Compound & Case & Theory & Remark & Net spin on all the As atoms [electrons] & Net spin on all the Ga atoms [electrons] & Net spin on all the S atoms [electrons] \\
\hline
zinc blende gallium monoarsenide & S-Ga pair (S$_\text{As}$–Ga$_\text{As}$), q = +1, S = 1, approx. Cs point group & HSE & the ground state is unsure & 0.77 & 1.23 & 0.00 \\